Q: What does PBEsol give for the Mo-Pt compound Mo3Pt2 in No. 194 (remark: doubtful: the cell is unstable against strain in DFT)?
A: The elastic stiffness constant C11 is 193.2 GPa, the elastic stiffness constant C12 is 257.5 GPa, the elastic stiffness constant C13 is 172.6 GPa, the elastic stiffness constant C33 is 340.9 GPa and the elastic stiffness constant C44 is 33.71 GPa.

Task: estimate the HSE06 result for the Eu-Mg-Al compound EuMgAl3 in No. 119.
Answer: polycrystalline transverse sound velocity 3.314 km/s and Debye temperature from elastic wave velocities 382.8 K